CaAu2Cd (Fm-3m) by PBEsol → formation energy -0.54 eV/atom
Sr2ZrSnO6 (P4/m) by vdW-DF-C09 → directional harmonic mean hole mass ⟨1/m_h*⟩⁻¹ 1.138 m_0
WTiO4 (P-421m), (001)-plane biaxial strain: +1.5% by CHGNet 0.3.0 (machine-learned potential) (remark: doubtful: it relaxed to a cell whose proportions differ from the given one's by over 8%) → average volume per atom 11.7 A^3/atom
SrCaSbI (Pmmm) by PBEsol → crystal density 4.539 g/cm³, average distance from each atom to its closest neighbor 3.165 Å, unit-cell parameter a 4.632 Å, unit cell dimension b 4.697 Å, lattice constant c 6.330 Å, average distance from the Sb site to its 4 nearest neighbors 3.231 Å